the gas-phase reaction WH(O)Cl3 + H2 → WH2(O)Cl2 + HCl was studied in r2SCAN-D4//ωB97X-D3(BJ) (remark: the same calculation in ωB97M-V missed its lab check on transition metals' reaction enthalpies), where its 298 K reaction enthalpy equals 75.5 kJ/mol.
Within DFT (r2SCAN), P on S's site in zinc-blende ZnS in F-43m (net spin 0 μB at charge +1 and 1 μB at charge 0) (remark: the spin is unsure; one charge would lose its carrier to a band) is found to have a configuration coordinate displacement ΔQ for the +1/0 transition of 10.45 amu^½ Å and a largest single-atom relaxation between charge states +1 and 0 of 0.82 angstrom.
An ordered monolayer of the phosphonic acid C7H9O3P (R-PO(OH)2 → RPO3H* + ½ H2, R = benzyl) on bare Rh(111) (4.6 molecules per nm², 2 per cell) was studied in rev-vdW-DF2 (remark: this kind of calculation missed its lab check), where its SAM thickness (uncoated surface's top atom to molecules' top atom, H atoms excluded) equals 7.8 angstrom.
the reaction AlH(CH3)2* → AlH(CH3)* + CH3* on Al/Ni-terminated NiAl(110) precovered with 3.2 CH2CHCH2 per nm² (0.94 nm² cell) was studied in rev-vdW-DF2 (remark: this method missed its lab check on clean surfaces' barriers; the saddle has no imaginary mode on a rigid slab), where its ETS − EIS, with the adsorbed reactant as initial state equals 0.40 eV, its reverse reaction barrier with respect to separately adsorbed products equals 0.26 eV, its transition-state level on the energy profile, with the gas-phase reactant as zero equals -1.34 eV and its transition-state energy relative to that on the clean surface, both referenced to the gas phase equals 0.05 eV.
Within RPBE-D3(0) on r2SCAN+rVV10 geometries, one B atom on a free-standing trigonal-prismatic (1H) MoS2 monolayer with one upper-plane S atom exchanged for O (where it lands from below) (remark: bonds of the sheet break open) is found to have a total spin moment Ms of 1 Bohr magnetons.
Within DFT (r2SCAN), an O atom (bonded to 2 Ga and 1 Zn; 2.89 Å from the defect) at an O vacancy (charge 0; the missing O was bonded to 1 Ga and 3 Zn; nearest metals Zn at 1.6 Å, Ga at 1.6 Å, Zn at 1.8 Å, Ga at 3.0 Å and Zn at 3.0 Å) in a-GaZnO (Ga:Zn = 1:1) (remark: not checked against measurements; a learned potential made the glass; with the core hole its sign may differ) is found to have an initial-state O 1s binding energy relative to the average for oxygen in the defect-free film of -0.35 eV and an initial-state O 1s core-level shift (CLS) from the same atom's binding energy in the pristine structure of -0.14 eV.
Within r2SCAN+rVV10 on rescaled rev-vdW-DF2 geometries, subsurface interstitial H under the Ru(10-10) surface (the most weakly bound atom of an adsorbed layer of 14.4 H atoms/nm² (10 per cell), with the others left on the surface, most stable site up to 2.15 Å deep) (remark: the same calculation in rev-vdW-DF2 missed its lab check on pure metals) is found to have an energy with respect to surface-adsorbed H of 0.83 eV.
Within LAK ΔSCF on r2SCAN geometries, the O atom (of those within 4 Å) whose 1s level changes most at interstitial H (charge -1) in a-InGaZnO (In:Ga:Zn = 1:1:2) (remark: not checked against measurements; a learned potential made the glass; without the cell's charged background, about 0.2 eV higher per unit of positive charge; some sites include a lasting rearrangement of the glass; most sites probably have a lower form) is found to have a mean O 1s binding-energy shift of the 3 sites coordinated by 1 In and 2 Ga, referenced to the mean for O in the defect-free film of 0.03 eV and an O 1s BE shift vs. the defect-free film's O mean (average of the 5 sites with 1 In, 1 Ga, and 1 Zn nearest neighbors) of -0.62 eV.
Within DFT-PBEsol, the band of the Hf-O stretch of O bonded to Hf and three La (mixed with the La-O stretch of O bonded to Hf and three La; Hf-O stretch of O bonded to Hf and two La; one mode per cell) at the reacting site after the step HfCl4 → HfCl3* + Cl* on bare hexagonal La2O3(0001) (1.2 nm² cell) (remark: other bonds also changed, which the equation doesn't show; the product may have lower forms) is found to have a mean internuclear distance r of the bonds taking part in the stretch of 2.000 angstrom.
An O atom (bonded to 2 In and 1 Ga; 2.54 Å from the defect) at an O vacancy (charge +2; the missing O was bonded to 3 In; nearest metals In at 2.7 Å, In at 2.7 Å, Ga at 2.8 Å, In at 2.9 Å and In at 3.2 Å) in amorphous In-Ga oxide (In:Ga = 1:1) was studied in HSE06 on r2SCAN geometries (remark: such values missed their lab check; a learned potential made the glass), where its ¹⁷O quadrupole coupling constant (C_Q) equals 5.42 MHz.
Ni on the C site in 4H-SiC (4H polytype, quasi-cubic (k) C site, charge +2, Ni relaxed off the site, like an interstitial beside a vacancy) was studied in r2SCAN + T-matrix (remark: not checked against measurements; the defect's scattering is probably a little low; a charged defect's resonance can depend on the cell's size), where its minimum resonant phonon-scattering frequency, sharp or broad, from the phase shifts δ(ω) equals 3.3 THz.
The band of the rock of CH3 bonded to Si (the highest in wavenumber of 3 such; 3 modes per cell) at the reacting site after the step O-H* + SiMe3(NMe2) → O-SiMe3* + HNMe2 on TiN(111), with a full layer of O in the places of the next N, and H on one O in three (0.9 nm² cell) was studied in r2SCAN+rVV10 (remark: not checked against measurements; an idealized termination; the product may have lower forms), where its infrared intensity per cell for polarization perpendicular to the surface equals 88 km/mol.
Within PBE0-D3(BJ)//ωB97X-D3(BJ), the encounter complex for gas-phase conversion of InCl3 and SiH(CH3)3 into InHCl2 and SiCl(CH3)3 by ligand exchange (singlet) (remark: not checked against measurements) is found to have an enthalpy relative to the separated reactants at 298 K of -55.7 kJ/mol.
An O atom (bonded to 4 In; 2.92 Å from the defect) at an O vacancy (charge +2; the missing O was bonded to 4 In; nearest metals In at 2.2 Å, In at 2.4 Å, In at 2.7 Å, In at 2.8 Å and In at 3.5 Å) in a-InGaZnO (In:Ga:Zn = 10:1:1) was studied in DFT (r2SCAN) (remark: such values missed their lab check; a learned potential made the glass; the sign means little, as η is near 1), where its ¹⁷O quadrupole coupling constant (C_Q) equals 2.31 MHz and its quadrupolar asymmetry parameter ηQ equals 0.98.
Within r2SCAN+rVV10, the band of the antisymmetric C-H stretch of CH2 bonded to two C (2 modes per cell) at the reacting site after the step O-H* + SiMe3(NC4H8) → O-SiMe2(NC4H8)* + CH4 on α-cristobalite SiO2(101) with a single-silanol density of 4.9 nm⁻² (1.6 nm² cell) (remark: such values missed their lab check in r2SCAN+rVV10; the product may have lower forms) is found to have an intensity-weighted band center in the harmonic approximation of 3107 cm^-1, a ν_anh (Morse estimate) of 2976 cm^-1 and a harmonic band position after H → D exchange of 2301 cm^-1.
Within HSE06 on r2SCAN geometries, an In atom (bonded to 7 O; to 6 O without the defect; 2.65 Å from the defect) at interstitial H (charge +1; as a hydroxyl; nearest metals In at 2.6 Å, In at 2.7 Å, In at 2.7 Å, Ga at 2.8 Å and In at 3.0 Å) in amorphous In-Ga-Zn oxide (In:Ga:Zn = 3:2:1) (remark: such values missed their lab check, which had only other elements; a learned potential made the glass; the sign means little, as η is near 1) is found to have a C_Q(¹¹⁵In) of 293 MHz.
The band of the N-C stretch of CH2 bonded to C and N (mixed with the C-C stretch of CH3 bonded to C; the lower in wavenumber of 2 such; one mode per cell) at the reacting site after the step Ge-H* + Hf(NEtMe)4 → Ge-NEtMe* + HfH(NEtMe)3 on H-saturated Ge(100)-2×1 (two H per dimer, one on each Ge) (1.3 nm² cell) was studied in r2SCAN+rVV10 (remark: the product may have lower forms), where its mean internuclear distance r of the bonds taking part in the stretch equals 1.460 angstrom, its axial component of the bond's Cartesian interatomic force constant equals 18.3 eV/Å² and its portion of the band attributable to the stated motion equals 33 %.
an isolated Ti adatom on Ti(0001) biaxially stretched by 1.5% was studied in transition-state theory on r2SCAN+rVV10 with PBEsol's prefactor (remark: not checked against measurements), where its single-path hopping rate in the most favorable direction at 25 °C equals 6.6e+07 s⁻¹, its single-path hopping rate in the most favorable direction at 100 °C equals 4.7e+08 s⁻¹, its single-path hopping rate in the most favorable direction at 250 °C equals 4.5e+09 s⁻¹ and its single-path hopping rate in the most favorable direction at 400 °C equals 1.6e+10 s⁻¹.
Ru on Zr's site in monoclinic ZrO2 in P21/c (charge 0, spin 1, about C1 symmetry, nucleus: Ru with 6 O at 1.89 to 2.17 Å, part of the defect and with the most spin) was studied in PBEsol on HSE06 geometries, where its spin density integrated over the atom's Voronoi cell equals 1.430 electrons.
A surface In atom (bonded to H and 3 As; 0.1 Å below the adsorbate-free surface's top heavy atom) beside the adsorbed product of the step H2 → H* + H* (H2 dissociates at a bond to H) on bare InAs(110) (coverage 0.64 per nm²) was studied in r2SCAN ΔSCF on r2SCAN+rVV10 geometries (remark: its lab check passed, but had no case like this; the product may have lower forms), where its In 3d5/2 binding energy shift relative to the substrate peak equals -0.16 eV, its initial-state part of BE(In 3d5/2) − BE(substrate In 3d5/2) equals -0.41 eV and its final-state (screening) contribution to the In 3d5/2 binding energy shift from the substrate line equals 0.25 eV.
Within G0W0@ωB97X-D3(BJ)//ωB97X-D3(BJ), gaseous Mo(PhEt)(CO)3 (name: tricarbonyl(ethylbenzene)molybdenum) (remark: not checked against measurements) is found to have an ionisation energy of occupied level 19, counted from the highest, degenerate levels grouped of 17.9 eV, an ionisation energy of occupied level 20, counted from the highest, degenerate levels grouped of 19.8 eV, an ionisation energy of occupied level 21, counted from the highest, degenerate levels grouped of 20.6 eV, an ionisation energy of occupied level 22, counted from the highest, degenerate levels grouped of 21.3 eV, an ionisation energy of occupied level 23, counted from the highest, degenerate levels grouped of 23.9 eV and an ionisation energy of occupied level 24, counted from the highest, degenerate levels grouped of 24.5 eV.
Within B3LYP-D4/C-PCM, the intermediate (INT) along the aqueous-phase pathway for Ga–Sb bond breaking by the OH⁻ anion in the GaCl2(H2O)-SbH2 cluster model of GaSb (3 further explicit waters, etchant at 1 mol/L, hydrolysis; at this point: with the bond broken and no new group other than water on the metal) is found to have a Ga–Sb(leaving group) distance of 4.543 angstrom.
A Ga atom (bonded to 4 O; to 5 O without the defect; 3.64 Å from the defect) at an O vacancy (charge +2; the missing O was bonded to 4 In; nearest metals In at 2.1 Å, In at 2.2 Å, In at 2.4 Å, In at 2.7 Å and In at 3.2 Å) in a-InGaO (In:Ga = 2:1) was studied in DFT (r2SCAN) (remark: not checked against measurements; a learned potential made the glass; without the cell's charged background, about 0.2 eV higher per unit of positive charge; with the core hole its sign may differ), where its initial-state Ga 1s binding energy relative to the average for gallium in the defect-free film equals 0.31 eV and its initial-state Ga 1s core-level shift (CLS) from the same atom's binding energy in the pristine structure equals 0.32 eV.
Within r2SCAN molecular dynamics, the boron recoil atom in BN in #216 (bonded to 4 N, 184-atom cell at 0 K, kicked along [-1 0.15 0.55], 46° from pointing at a bonded neighbour, on a line that passes 0.7 Å from the N atom 2.9 Å ahead, one trajectory after a recoil of 97.2 eV) is found to have an instantaneous KE of the primary recoil (t = 258.46 fs) of 0.06 eV.
An O atom (of a hydroxyl; neighbours Zn at 1.94 Å (which has 4 O), Zn at 1.97 Å (4 O), Zn at 2.40 Å (4 O); H at 1.014 Å; 1.01 Å from the defect) at interstitial H (charge +1; as a hydroxyl; nearest metals Zn at 2.3 Å, Zn at 2.4 Å, Zn at 2.5 Å, Zn at 2.6 Å and Zn at 3.1 Å) in a-InZnO (In:Zn = 1:5) (1 eV broadening, energy scale calibrated to ZnO's measured peak) was studied in LAK with a full core hole on r2SCAN geometries (remark: not checked against measurements; a learned potential made the glass), where its peak absorption cross section at the oxygen K edge (1st peak out of 2) equals 0.88 Mb and its oxygen K-edge photoabsorption cross section at peak 2 of 2 equals 1.47 Mb.
Within HSE06 ΔSCF on r2SCAN+rVV10 geometries, a C atom (bonded to 3 C) of intact adsorbed Pt(MeCp)Me3 on clean (0001) surface of β-Si3N4 (coverage 0.67 per nm²) (remark: not checked against measurements; the surface is metastable, as it has a lower form; partly dissociated, with a bond stretched by over 18%; at best metastable, as a reacted form is lower) is found to have a core-level C 1s binding-energy shift (relative to C bonded to 3 C and Pt in gaseous Pt(MeCp)Me3) of 0.07 eV.
MoI4* → MoI3* + I* on the Si-terminated tetragonal MoSi2(112) surface with 4.0 N(CH3)2/nm² preadsorbed (1.24 nm² cell) was studied in harmonic transition-state theory on rev-vdW-DF2 (remark: this method missed its lab check on clean surfaces' barriers; it may split as it lands; the saddle has no imaginary mode on a rigid slab; the layer rearranges into a higher form than its reference, and a lower one may exist; may be too fast, as any rise to the separated fragments isn't counted), where its log10(kf/s⁻¹) at 200 °C equals 2.0, its log10(kf/s⁻¹) at 300 °C equals 3.8 and its log10(kf/s⁻¹) at 400 °C equals 5.0.
Within DFT (r2SCAN), Zr on the Zn site in Zn2SnO4 in #91 (on the 4a site with 6 O neighbours at a mean 2.13 Å) is found to have a shortest Zr–O separation, defect charge +2 of 2.02 angstrom and a Zr off-site displacement, q = +2 of 0.10 angstrom.
CdSe in #216 (in shear on (111) along [1-10], other stresses relaxed) was studied in DFT-PBEsol (remark: not checked against measurements), where its γ_eng at τ_peak equals 31.5 %.
The reaction 1/2 N2(g) → N(surface) on initially bare Nb(110), after adsorbing 4.3 N per nm² (0.92 nm² cell) was studied in rev-vdW-DF2//r2SCAN+rVV10 (remark: r2SCAN+rVV10 missed its lab check), where its mean energy of reaction for building up this coverage from zero equals -2.78 eV and its interval-averaged reaction energy (coverage from 3.3/nm² to the current coverage) equals -2.65 eV.
interstitial F in the coincidence interface between Ta-terminated WC-type TaN(0001) and Si-terminated CoSi2(111) (one solute atom per 0.86 nm², matched at 7:12 surface cells, rotated by 10.9°, TaN strained by -2.2% and -2.2%) was studied in DFT (r2SCAN) (remark: not checked against measurements; an idealized interface, with no sites tried inside the TaN; the conductor would break within itself first), where its free-surface segregation energy from its most stable form, which pushes one Co off its site into an interstice, in bulk CoSi2 (negative if bound) (solute on the TaN fracture surface) equals -4.34 eV.
one O2 molecule on free-standing graphene with a divacancy whose 4 rim atoms are replaced by N was studied in r2SCAN+rVV10 (remark: r2SCAN+rVV10 missed its lab check on the few such cases measured; one such state, which may not be the lowest), where its ΔE_diss for dissociative adsorption, negative if exothermic from the free gas equals -0.059 eV.